Calculated properties

Formula	Space group	Theory	Interlayer sliding barrier [meV/Å^2]
AgTe₅	No. 63	optB86b-vdW	8.21